Q: What does DFT (r2SCAN) give for monoclinic P5 Y6 (C2/m, No. 12)?
A: The enthalpy of formation is -1.71 eV atom⁻¹.

Q: What does DFT (r2SCAN) give for tetragonal Fe1 Ge3 Ta4 (I4/mcm, No. 140)?
A: The enthalpy of formation is -0.31 eV atom⁻¹.

Q: What does DFT (r2SCAN) give for cubic Nb1 Rh1 Ta2 (Fm$\bar{3}$m, No. 225)?
A: The enthalpy of formation is -0.29 eV atom⁻¹.

Task: estimate the DFT (r2SCAN) result for Pt3Zn10 (Cm).
Answer: enthalpy of formation -0.41 eV atom⁻¹

Q: What does DFT (r2SCAN) give for tetragonal Rh1 Sr2 Zn5 (I4mm, No. 107)?
A: The enthalpy of formation is -0.23 eV atom⁻¹.

Q: What does DFT (r2SCAN) give for TaGaAl2 (I4/mmm)?
A: The enthalpy of formation is -0.35 eV atom⁻¹.

Task: estimate the DFT (r2SCAN) result for tetragonal B4 Co4 Dy1 (P4$_{2}$/nmc, No. 137).
Answer: enthalpy of formation -0.44 eV atom⁻¹

Q: What does DFT (r2SCAN) give for SrCu2BS4 (I-42m)?
A: The enthalpy of formation is -0.91 eV atom⁻¹.

Q: What does DFT (r2SCAN) give for cubic O6 Pb1 Rb2 U1 (Fm$\bar{3}$m, No. 225)?
A: The enthalpy of formation is -2.27 eV atom⁻¹.

Task: estimate the DFT (r2SCAN) result for Ca5Ga9 (Cmcm).
Answer: enthalpy of formation -0.59 eV atom⁻¹

Task: estimate the DFT (r2SCAN) result for orthorhombic B2 Mn2 Si1 (Cmmm, No. 65).
Answer: enthalpy of formation -0.30 eV atom⁻¹

Task: estimate the DFT (r2SCAN) result for orthorhombic Al1 Cu1 Mg1 (Amm2, No. 38).
Answer: enthalpy of formation -0.16 eV atom⁻¹

Task: estimate the DFT (r2SCAN) result for monoclinic Ag5 Br2 F3 (C2/m, No. 12).
Answer: enthalpy of formation -0.88 eV atom⁻¹

Task: estimate the DFT (r2SCAN) result for VMnAl (P3m1).
Answer: enthalpy of formation -0.32 eV atom⁻¹

Q: What does r2SCAN+rVV10 give for rhombohedral Ba8 Pd3 Pt1 (R$\bar{3}$m, No. 166)?
A: The enthalpy of formation is -0.48 eV atom⁻¹.

Q: What does DFT (r2SCAN) give for ScFe10Si2 (Immm)?
A: The enthalpy of formation is -0.19 eV atom⁻¹.

Experiment gives Cl2 H6 N2 Zn1 (orthorhombic, Imma) a formation enthalpy of -699 kJ/mol, or -0.659 eV/atom.
Q: What does r2SCAN+rVV10 give for orthorhombic Cl2 H6 N2 Zn1 (Ima2, No. 46)?
A: The enthalpy of formation is -0.77 eV atom⁻¹.

Q: What does r2SCAN+rVV10 give for rhombohedral Ca1 Cd2 Cl6 (R3, No. 146)?
A: The enthalpy of formation is -1.85 eV atom⁻¹.

Q: What does r2SCAN+rVV10 give for triclinic Ag1 Cl8 K2 Sn1 (P$\bar{1}$, No. 2)?
A: The enthalpy of formation is -1.42 eV atom⁻¹.

Task: estimate the r2SCAN+U result for orthorhombic Au1 Co1 O4 Rb2 (Amm2, No. 38).
Answer: enthalpy of formation -1.18 eV atom⁻¹

Q: What does r2SCAN+rVV10 give for rhombohedral Rb3 S8 Sn1 Y3 (R$\bar{3}$m, No. 166)?
A: The enthalpy of formation is -1.83 eV atom⁻¹.

Task: estimate the DFT (r2SCAN) result for YMgIn2 (P4/mmm).
Answer: enthalpy of formation -0.52 eV atom⁻¹

Task: estimate the r2SCAN+rVV10 result for triclinic C$_{22}$H$_{24}$CoN$_{4}$O$_{8}$ (P$\bar{1}$, No. 2).
Answer: enthalpy of formation -0.36 eV atom⁻¹

Q: What does r2SCAN+rVV10 give for monoclinic Po5 Rb2 (C2/m, No. 12)?
A: The enthalpy of formation is -0.56 eV atom⁻¹.

Task: estimate the DFT (r2SCAN) result for cubic In1 Nb3 (Pm$\bar{3}$n, No. 223).
Answer: enthalpy of formation -0.05 eV atom⁻¹

Q: What does DFT (r2SCAN) give for orthorhombic Li1 Sn1 Y1 (Pnma, No. 62)?
A: The enthalpy of formation is -0.77 eV atom⁻¹.

Task: estimate the DFT (r2SCAN) result for orthorhombic Ce1 Mn1 Na2 S4 (Imma, No. 74).
Answer: enthalpy of formation -1.59 eV atom⁻¹

Q: What does DFT (r2SCAN) give for hexagonal La1 Y3 (P$\bar{6}$m2, No. 187)?
A: The enthalpy of formation is 0.03 eV atom⁻¹.

Task: estimate the r2SCAN+U+rVV10 result for Tl4CoBr6 (Cc).
Answer: enthalpy of formation -0.83 eV atom⁻¹

Task: estimate the DFT (r2SCAN) result for tetragonal Ba1 H6 Mg2 (P4/mmm, No. 123).
Answer: enthalpy of formation -0.40 eV atom⁻¹

Q: What does DFT (r2SCAN) give for CuGa3 (Immm)?
A: The enthalpy of formation is -0.03 eV atom⁻¹.

Task: estimate the r2SCAN+rVV10 result for rhombohedral Pa3 Rb4 Se8 U1 (R$\bar{3}$m, No. 166).
Answer: enthalpy of formation -1.56 eV atom⁻¹